First-principles data

boron nitride (space group No. 216), Cu_i
functional: HSE
shortest Cu–N bond length, q = +2: 1.71 Å
shortest Cu–N bond length, q = +1: 1.76 Å
shortest Cu–B bond length, q = -1: 1.72 Å

initially clean m-HfO2(-111) with an adsorbed HBr density of 10.7 × 10¹⁴ cm⁻², removal of one surface atom as HfBr4(g), 1.31 nm² cell
functional: r2SCAN+rVV10
remark: not checked against measurements; a rebuilt layer, which a real surface needn't reach; an upper bound
minimum removal energy over the sites sampled, any ligands coming from the surface: 2.80 eV

bare (111)-oriented copper surface, C atom (in CH3Cl2Si; bonded to 3 H and Si) of reacted SiMeCl3 (split into CH3Cl2Si (on Cu) and Cl (on Cu)), coverage 1.14 per nm²
functional: RPBE ΔSCF on r2SCAN+rVV10 geometries
remark: its lab check passed, but had no case like this; other products may be lower
Fermi-referenced C 1s XPS binding energy calibrated to a single measured peak: 283.90 eV

wurtzite-structure ZnO with 25% of its cation sites occupied by Cd, stress-free, one quasi-random Zn36Cd12O48 cell, single domain
functional: r2SCAN+rVV10
clamped-ion piezoelectric coefficient e33: -0.66 C/m²
internal-strain part of the piezoelectric stress constant e33: 2.12 C/m²
clamped-ion elastic modulus C33: 281 GPa

one molybdenum atom adsorbed on a 1T-phase HfS2 monolayer
functional: HSE06//r2SCAN+rVV10
remark: the same calculation in r2SCAN+rVV10 missed its lab check on barriers; assumes that the spin changes freely along the path
lowest hopping diffusion barrier: 1.425 eV

Ge(GeH3)(SiH3)(OH)-GeH3/HF2⁻ etch reaction (SiGe cluster model, Ge-Ge bond breaking, aqueous), 3 further explicit waters, etchant at 1 mol/L, an alternative to the lowest path found, direct path with no adduct
functional: LC-ωPBE-D3(BJ)/SMD//B3LYP-D4
remark: this method missed its lab check; rough, as a constrained structure stands in for a saddle; ωB97M-V's barriers for Ge and SiGe are far above those from measured etch rates
effective activation Gibbs energy at 25 °C (maximum rise above the lowest preceding minimum, reactants included): 155.4 kJ/mol

Os2Al3 (space group No. 139), vacancy-mediated Os self-diffusion jump, 3.11 Å jump with fractional vector 0, -1, 0
functional: LAK + a wind-force scattering model
remark: the same calculation in r2SCAN missed its lab check; its sign is often wrong in transition metals
electromigration wind-force coefficient K, Z*_wind × ρ, with j parallel to the jump vector (negative = force in the direction of electron flow): -551 μΩ·cm

Ta2AlC MAX phase (space group P63/mmc)
functional: r2SCAN + spin-orbit coupling + Boltzmann transport
remark: the same calculation in r2SCAN missed its lab check
ρ_a(295 K), phonon-limited: 12.2 μΩ·cm
phonon-limited electrical resistivity along c at 295 K: 84.5 μΩ·cm
average electrical resistivity over crystal directions at 295 K, phonon scattering only: 17.1 μΩ·cm

polar orthorhombic (Pca21) HfO2 with Sc on 6.25% of the cation sites and compensating vacancies on 1.56% of the O sites, (111) film at -2% biaxial strain, one quasi-random Hf30Sc2O63 cell
functional: r2SCAN+rVV10
cell volume normalised by the number of cation sites: 32.38 Å^3
average anion off-centring along the polar direction, relative to the fluorite sites: 0.284 Å
average in-plane stress (positive = tensile, negative = compressive): -8.5 GPa

amorphous indium zinc oxide with an atomic In:Zn ratio of 1:2, O atom (bonded to 2 In and 3 Zn; 3.34 Å from the defect) at an O vacancy (charge +2; the missing O was bonded to 3 In and 2 Zn; nearest metals Zn at 2.2 Å, In at 2.4 Å, In at 2.4 Å, Zn at 2.4 Å and In at 2.6 Å)
functional: r²SCAN
remark: not checked against measurements; a learned potential made the glass; without the cell's charged background, about 0.2 eV higher per unit of positive charge; with the core hole its sign may differ
O 1s BE shift (initial state only) vs. mean O BE of the defect-free film: 0.17 eV
initial-state O 1s core-level shift (CLS) from the same atom's binding energy in the pristine structure: 0.15 eV

slab model of the tetragonal ZrO2 (001) surface (P42/nmc, free-standing, 6 cation layers), indexed on a 3.6 × 3.6 × 5.2 Å cell, with 1 × (O added as a peroxide) on each face per 26 Å² cell
functional: one-shot HSE06 on r2SCAN+rVV10 orbitals and geometries
remark: this method missed its lab check; the k-mesh can miss a band edge
IP (bulk VBM, average of both sides): 8.92 eV

amorphous oxide with a metal composition of In:Ga:Zn = 2:1:1, O atom (bonded to 2 In and 2 Zn; to 2 In and 1 Zn without the defect; 3.90 Å from the defect) at interstitial H (charge -1; as a hydroxyl; nearest metals Ga at 2.4 Å, Zn at 2.5 Å, In at 2.6 Å, Zn at 2.7 Å and Ga at 3.1 Å)
functional: r²SCAN
remark: such values missed their lab check; a learned potential made the glass; metals trap two of the electrons, and in HSE06 such forms are almost never as stable as charge +1; includes a lasting rearrangement of the glass
nuclear quadrupole coupling constant C_Q of ¹⁷O: 3.80 MHz
EFG asymmetry parameter η: 0.81